Calculated properties

compound	space group	system	theory	remark	result
one hydrogen atom introduced into the amorphous Ru37Ta37N26 structure	-	in one cell, at the most stable site, with nearby atoms Ru 1.74, Ru 1.75, Ta 2.17 Å away	r2SCAN	a learned potential made the glass	H Bader charge -0.26 e; H partial volume (approx.) 2.0 Å^3; maximum atomic displacement in the host (occurring for Ru) 0.17 Å
acid hydrolysis of the Ge–O bond in the SiGe cluster model Ge(SiH3)3-OH by aqueous H3O⁺	-	3 extra explicit H2O, [etchant] = 1 M, associative pathway	r2SCAN-D4/SMD//B3LYP-D4	this method missed its lab check	activation free energy at 25 °C (largest rise from the reactants or any earlier minimum) 34.9 kJ mol⁻¹; log10 of the Eyring rate constant per bond (s⁻¹) at 25 °C and 1 M etchant 6.7
interstitial O near the interface of amorphous HfO2 on amorphous InGaZnO4	-	0.8 Å into the amorphous InGaZnO4 from interface 2, bonded to 1 Hf + 1 In + 1 O at charge +1, bonded to 1 Ga + 2 Hf at charge -2	HSE06	one site in one model; a metastable level; the glass itself may hold the carrier; includes a wider rearrangement of the stack; the defect moves or rebonds away from this site; not converged with the cell's size; its depth differs with its charge; this method missed its lab check	ε(-1/-2) − E_VBM, a-InGaZnO4 1.70 eV; (-1/-2) charge transition level below the CBM of amorphous InGaZnO4 0.93 eV; ε(-1/-2) − E_VBM, a-HfO2 1.16 eV; (-1/-2) charge transition level below the CBM of amorphous HfO2 4.39 eV
hexagonal La2O3	P-3m1	F on O's site next to N on O's site, charge 0, at a 6-fold site of O and a 4-fold site of O, Cs symmetry, atom: the defect's F, with 6 La, 5 O and 1 N as neighbours	r2SCAN	-	on-site force constant along the stiffest axis (all other atoms fixed) 3.53 eV/Å²; self-force constant along the middle principal axis with the rest of the lattice frozen 2.74 eV/Å²; on-site force constant along the softest direction (all other atoms fixed) 2.53 eV/Å²
scandium- and antimony-doped TiO2 anatase (1 Sc and 1 Sb in place of titanium in 16 formula units)	-	most stable configuration found, stress-free, Pm symmetry	LDA	not checked against measurements	calculated bandgap energy 2.2 eV
wurtzite aluminium nitride	-	gallium–nitrogen defect pair (Ga(Al)–N(i)), charge +3, C1 symmetry, local vibrational mode: the only one, mainly a stretch of N-N	r2SCAN	the structure may be metastable in r2SCAN	harmonic wavenumber ν̃ 2147 cm-1; harmonic LVM frequency (defect nitrogen as ¹⁵N instead of ¹⁴N) 2112 cm-1; harmonic LVM frequency (¹⁵N instead of ¹⁴N on one atom 1.13 Å away from the defect nitrogen) 2109 cm-1
the aqueous cleavage of the Si-N bond of SiF3-N(CH3)2 (a cluster model of SiCN) by H3PO4	-	3 further explicit waters, etchant at 1 mol/L, associative path	ωB97M-V/SMD//B3LYP-D4	this method missed its lab check; no saddle was found, so a constrained structure stands in for it	TS4 electronic energy relative to infinitely separated reactants (Si-N bond scission) -66.3 kJ mol⁻¹
MgSe4Zn3	P-43m, cubic	magnesium-site iron (Fe(Mg)), ordered alloy	DD-RSH-CAM	this method missed its lab check on levels	spectral width of the emission at T = 300 K (e⁻ capture, initial q = +1) 0.31 eV
elementary step SiHN(C(CH3)(NCH3))(CH3)* → SiH* + Me-amd* on CoSi2(110) with mixed Co/Si termination	-	Me-amd: N,N'-dimethylacetamidinate	RPBE//rev-vdW-DF2	the barrier may be too low, as DFT didn't follow the whole path; an earlier saddle may be higher	activation energy from the adsorbed reactant 0.22 eV
clean Si0.5Ge0.5(100)-p(2×2) with asymmetric dimers after uptake of 3.3 O/nm²	-	reaction 1/2 O2(g) → O(surface), periodic surface cell, 1.23 nm² in area	RPBE//r2SCAN+rVV10	r2SCAN+rVV10 missed its lab check on metals; a rebuilt layer, which a real surface needn't reach; one random arrangement of the alloy	coverage-averaged reaction energy, 0 → this coverage -3.29 eV; mean energy change of the reaction on going from 1.6 nm⁻² to this coverage -3.40 eV
silicon (space group Fd-3m) substitutionally doped with manganese to 3.9×10²⁰ atoms/cm³ (0.781 atomic percent)	-	regularly spaced neutral dopants, constrained to the pristine r2SCAN cell, no SO coupling	r2SCAN	not checked against measurements; one dopant per cell can't show mixed charge states	host-band free-carrier count per dopant 0.00
amorphous InGaZnO4 quenched at 3 K/ps	-	In atom (neighbours O at 2.03, 2.11 and 2.18 Å; H at 1.77 Å; nearest metal In at 3.06 Å; 1.77 Å from the defect) at an O vacancy with one H 2.5 Å away (charge 0; as H on metal; the missing O was bonded to 3 In; the metals nearest to the vacant site are In at 2.1 Å, In at 2.1 Å, In at 2.2 Å, Zn at 2.9 Å and Ga at 3.5 Å)	LAK on r2SCAN geometries	a learned potential made the glass; it may ionize in a larger cell; this form is never the stable one in HSE06	spin-up minus spin-down s-electron count in the atomic PAW sphere 0.012 electrons; p-projected spin density integrated over the atomic PAW sphere 0.026 electrons; spin-up minus spin-down d occupation in the atom's PAW sphere 0.010 electrons
4H-SiC	P63mc	Gd on C's site, 4H polytype, quasi-cubic (k) C site, charge +2, 1 unpaired electron, Gd relaxed off the site, no free-carrier scattering, averaged over directions	PBEsol (partly with r2SCAN force constants) + T-matrix and Boltzmann transport	the same calculation in r2SCAN missed its lab check on dopants that give free carriers; the defect's scattering is probably a little low; leaves out scattering by the defect's spin or reorientation; may not be converged in the phonon mesh; from a small supercell, whose images affect the defect strongly; rough, as its distortion may be an artifact of one k-point	defect concentration for a 10% reduction in lattice thermal conductivity at 300 K 7.9e+17 cm^-3; defect concentration for a 50% reduction in lattice thermal conductivity at 300 K 1.2e+19 cm^-3
(01-12)-oriented InF3 surface	-	reaction In* + 3 F* + H2O(g) → In vacancy + InF2(OH)(g) + HF(g) at a top In atom (originally bonded to 6 F), periodic surface cell, 1.17 nm² in area	r2SCAN+rVV10	this method missed its lab check on which materials etch	ΔE_rxn per atom removed (overall reaction) 5.32 eV
α-cristobalite SiO2(101) with 2.4 OSiMe3 and 2.4 OH per nm²	-	band of the symmetric C-H stretch of CH3 bonded to Si (2 modes per cell) at the reacting site before the step O-H* + SiMe3(NMe2) → O-SiMe3* + HNMe2, 1.6 nm² cell	rev-vdW-DF2	such values missed their lab check in r2SCAN+rVV10; one of several forms of this termination	intensity-weighted mean harmonic frequency 2933 cm-1
the reaction Ni(tmeda)Cl* + Al(CH3)2Cl2* → Ni(tmeda)(CH3)Cl* + Al(CH3)Cl2* on Al-terminated NiAl(100)	-	tmeda: tetramethylethylenediamine	harmonic transition-state theory on rev-vdW-DF2	this method missed its lab check on barriers; a bond is so stretched that an adsorbate may be little more than its pieces	lg(k_rev/s⁻¹) at 300 °C, site-normalised, unit coverages -0.8
Ar at the Mo(110)/α-Al2O3(0001) coincidence interface with Al-terminated α-Al2O3	-	substituting for Mo on the interface plane, one solute atom per 0.77 nm², matched at 11:4 surface cells, rotated by 7.1°, Al2O3 strained by 2.4% and -3.9%	r2SCAN	not checked against measurements; an idealized interface, with no sites tried inside the Al2O3; the cell's two interfaces act on each other across the thin layer; a lower, rearranged form isn't counted; the solute relaxes over 1 Å off that site	ΔE_seg (bulk Mo substitutional reference, negative = exothermic segregation) -4.07 eV
wurtzite gallium mononitride	P63mc, hexagonal	beryllium–manganese defect pair (Be(Ga)–Mn(Ga)), energetically preferred configuration in each charge state	DD-r2SCAN	not checked against measurements	lowest diagonal component of the elastic dipole tensor in its principal axes, for charge state +1 and a Fermi level at the valence band edge (positive if it swells the crystal) -10.7 eV; intermediate principal value of the elastic dipole tensor (positive = expansive) for charge state +1, Fermi level at the VBM -9.5 eV; elastic dipole tensor, max. principal value (q = +1, E_F at VBM, > 0 for expansion) -6.9 eV
Si(111), with one H on each top Si atom	-	ordered monolayer of the alkene C13H24 (Si-H* + R-CH=CH2 → Si-CH2CH2R*, R = undec-10-enyl), 3.91 molecules per nm², 2 per cell	rev-vdW-DF2	this kind of calculation missed its lab check; such tilts were far too large	average tilt of the tails away from the perpendicular to the surface 48.5 °
H_i in the interfacial region of Al2O3 on Ge(001)	-	2.2 Å into the amorphous Al2O3 from interface 2, the lower (001) face of Ge against Al2O3, bonded to 1 O at charge +1, bonded to 1 O at charge -1	HSE06	one site in one model	net magnetic moment (spin only) in charge state +1 0.00 μ_B; nearest-neighbour distance of the H atom (H–O), q = +1 0.959 Å; net atomic charge on the H atom from IAO population analysis, charge state +1 0.38 e
amorphous 2:1:3 indium-gallium-zinc oxide	-	O atom (bonded to 2 In, 1 Ga and 1 Zn at 1.84 to 2.29 Å), melt-quench model no. 5, without defects	LAK on r2SCAN geometries	such values missed their lab check; a learned potential made the glass	¹⁷O quadrupole coupling constant (C_Q) -2.15 MHz
gaseous Ni(OH)(dmap)⁺	-	doublet, cation of: (1-dimethylamino-2-propoxo)(hydroxo)nickel	ωB97X-D3(BJ)	-	centre-to-ligand Ni–O distance 1.696 Å; nickel–nitrogen distance 1.879 Å; smallest nitrogen–nickel–oxygen angle 89 °; largest angle subtended at Ni by N and O 107 °; O–Ni–O angle 163 °
Zn6 cluster on Ta(110)	-	lowest-energy structure found, unreacted with the surface	PBEsol	the same calculation in r2SCAN+rVV10 missed its lab check; a much lower form may have been missed	energy per atom to break the cluster up completely into isolated adatoms on the surface 0.13 eV; energy required to detach a single atom from the cluster onto the bare surface as an isolated adatom 0.20 eV; formation energy per atom with respect to bulk metal -0.34 eV; cluster binding energy per atom with respect to atoms in vacuum (> 0 if bound) 1.93 eV; fragmentation energy into adsorbed clusters of 4 and 2 atoms 0.28 eV; fragmentation energy into adsorbed clusters of 3 and 3 atoms 0.27 eV
a single Mo adatom on Au(111) under 3% of biaxial tension	-	-	r2SCAN+rVV10	functionals disagree on its spin	hcp-hollow energy minus fcc-hollow energy 0.016 eV